Calculated properties

At the r2SCAN meta-GGA level, N on O's site next to interstitial H in bixbyite In2O3 (Ia-3) (net spin 1 μB at charge +3 and 0 μB at charge +2, in a metastable form at charge +2) (remark: it has rearranged away from the named sites; one charge is never the lowest (negative U); the pair isn't bound at some charges; the host also self-traps holes; such barriers missed their lab check, and real ones can be far lower) shows a classical capture barrier from the configuration-coordinate curves (hole capture at charge +2) of 0.09 eV and a Marcus capture barrier (hole capture at charge +2) of 0.08 eV.
According to HISS, Mn on B's site in BN (F-43m) (net spin 3 μB at charge +1 and 4 μB at charge 0, in a metastable form at charge +1) (remark: such values missed their lab check) has a relaxation energy (charge +1, from the geometry of charge 0) of 0.60 eV, a Huang Rhys factor (charge +1, from the geometry of charge 0) of 7.7, an effective phonon energy (charge +1, along the +1/0 configuration coordinate) of 66 meV, a relaxation energy (charge 0, from the geometry of charge +1) of 0.64 eV, a Huang Rhys factor (charge 0, from the geometry of charge +1) of 7.9 and an effective phonon energy (charge 0, along the +1/0 configuration coordinate) of 70 meV.
At the TASK on r²SCAN geometries level, AlAs (space group F-43m) doped with 6.8×10²⁰ cm⁻³ Se occupying 3.12% of the As sublattice (periodic dopants in charge state q = 0, undoped lattice parameters from r2SCAN, w/o SOC) (remark: the same calculation in HSE06 missed its lab check) shows a theoretical change in the band gap (undoped host with as many electrons in jellium) of -0.054 eV, an optical effective mass (undoped host with as many electrons in jellium) of 0.383 m_e and a unscreened plasma energy (undoped host with as many electrons in jellium) of 1.57 eV.
According to harmonic transition-state theory on RPBE//rev-vdW-DF2, the reaction Ir(C2H4)2(Cp)* → Ir(C2H4)2* + (Cp)* on Ir(111) precovered with 1.2 (Cp) per nm² (slab area 1.61 × 10⁻¹⁴ cm² per cell) (remark: DFT didn't follow the whole path; may be too fast, as any rise to the separated fragments isn't counted; the reactant is unbound in this method, so this means little) has a log10 of the forward rate constant in s⁻¹ (200 °C) of -4.2, a log10 of the forward rate constant in s⁻¹ (300 °C) of -1.4 and a log10 of the forward rate constant in s⁻¹ (400 °C) of 0.6.
At the PBEsol on rescaled r²SCAN geometries level, a free-standing 0.8 nm diameter [110] nanowire of HfN (Fm-3m) (14 atoms per repeat, as Hf7N7, 300 K, current along the wire) (remark: not checked against measurements) shows a ballistic conductance of 4.41 G₀, a ballistic conductance per cross-sectional area of 0.685 ×10¹⁵ S/m², a ratio to the bulk's ballistic conductance per area of 0.586, a ratio to the bulk's conductivity (at the same constant relaxation time) of 0.190 and a share of the ballistic conductance in the majority spin channel of 55 %.
At the r²SCAN+rVV10 level, an uncharged 180° domain wall in an SnS-type monolayer of PbGeSe2 (Ge and Se above, Pb and Se below) (started between two rows, two walls per 6 cells) (remark: not checked against measurements; the wall may be at a saddle, and functionals differ widely) shows a wall energy (negative if stripes are preferred) of 61.36 meV/Å and a peak polar displacement between the walls as a share of the uniform layer's of 1.05.
At the PW6B95-D3(BJ)//ωB97X-D3(BJ) level, the gas-phase ligand exchange via proton transfer ZrF4 + (CH3)2NNH2 → Zr(CH3N(CH3)NH)F3 + HF (remark: the same calculation in ωB97M-V missed its lab check on transition metals' reaction enthalpies) shows a reaction enthalpy at 298 K of 48.2 kJ/mol.
According to r²SCAN+rVV10, tetragonal P42/nmc ZrO2 with Mg and W substituting 6.25% and 6.25% of the cations, respectively (σ = 0, single SQS configuration, Zr28Mg2W2O64) (remark: the tetragonal cell is distorted, and is tetragonal only on average) has an effective coordination number of O of 3.0 and a mean bond length of O of 2.105 Å.
At the r²SCAN+rVV10 level, an Ir-for-In substitution in AlAs4In3 (P-43m, #215) (chemically ordered alloy) shows a Bader charge of the Ir atom (defect charge +2) of -0.20 e and a Bader charge of the Ir atom (defect charge +1) of -0.20 e.
According to r²SCAN+rVV10, layered hexagonal (held flat) GaN with Li on 12.5% of the cation sites and Ta on 12.5% of the cation sites (stress-free, one quasi-random Ga36Li6Ta6N48 cell) has a volume per cation site of 22.57 Å³ and a c/a ratio of 1.384.
At the r²SCAN on r²SCAN+rVV10 geometries level, a C atom (in C7H12HfNO; bonded to H, 2 C and Hf; one of 5 alike) of the adsorbed product of the step O-Hf(C5H5)(NMe2)2* + H2O → O-Hf(C5H5)(NMe2)(OH)* + HNMe2 (earlier: HfCp(NMe2)3 binds at O-H and loses NMe2 as HNMe2) on ZrO2(001) (monoclinic, hydroxylated, bridging OH at 7.5 nm⁻²) (coverage 0.93 × 10¹⁴ cm⁻²) (remark: the product may have lower forms) shows a Bader charge of C (ground state) of -0.06 e, a Bader charge of C (with the core hole, counting its charge) of -1.25 e, an adsorbate's gain of Bader electrons with the core hole (which overstates the charge transfer) of 0.18 and a range of the initial-state C 1s shifts over the like atoms (highest less lowest) of 0.11 eV.
At the r²SCAN on HSE06 geometries level, a pair made of an O self-interstitial and a Ti-for-Ga substitution in β-gallium(III) oxide (C2/m, #12) (charge 0, spin 1/2, on the Ga site with 6 O at a mean 2.00 Å, about C1 symmetry, nucleus: O with 2 Ga at 1.88 to 1.94 Å, 1 Ti at 1.95 Å and 1 O at 1.97 Å, 1.97 Å from the atom with the most spin) (remark: this charge is never the stable one; in a test radical the isotropic part was over 25% off the all-electron value) shows an isotropic ¹⁷O hyperfine coupling a of -71.3 MHz and an axial ¹⁷O hyperfine coupling b (A∥ = a + 2b) of -54.7 MHz.
At the HISS level, C on Ga's site near the interface of Si3N4 on the polar faces of GaN (3.7 Å into the GaN from interface 1, the Ga face, (0001), of GaN against Si3N4) (remark: one site in one model; shallow levels aren't counted) shows a stable charge with the Fermi level at the VBM of GaN of 2 e and a stable charge with the Fermi level at the CBM of GaN of 0.00 e.
According to r²SCAN on HSE06 geometries, a pair made of the Si vacancy and a C antisite on the Si site in β-silicon carbide (3C polytype, charge -1, spin 3/2, about Cs symmetry, nucleus: Si with 4 C at 1.87 to 1.91 Å, 1.89 Å from the atom with the most spin, mean of 2 alike) (remark: the isotropic part lacks core polarization) has an isotropic ²⁹Si hyperfine coupling a of 11.4 MHz and an axial ²⁹Si hyperfine coupling b (A∥ = a + 2b) of 0.26 MHz.
At the r²SCAN with HSE06 band edges level, a Ge-for-Ga substitution in AlGa3P4 (P-43m, #215) (chemically ordered alloy) (remark: this method missed its lab check) shows a transition level above valence band (+1/0) of 2.11 eV and a transition level below conduction band (+1/0) of 0.18 eV.
At the binary-encounter-Bethe (BEB) theory on G0W0 levels//ωB97X-D3(BJ) level, gaseous Rh(CO)(PF3) (name: carbonyl(trifluorophosphine)rhodium) (remark: not checked against measurements) shows an electron-impact ionization rate coefficient (Maxwellian electrons, kT = 2 eV) of 6.7e-16 m³/s, an electron-impact ionization rate coefficient (Maxwellian electrons, kT = 3 eV) of 4.1e-15 m³/s, an electron-impact ionization rate coefficient (Maxwellian electrons, kT = 5 eV) of 2.2e-14 m³/s and an electron-impact ionization rate coefficient (Maxwellian electrons, kT = 10 eV) of 1e-13 m³/s.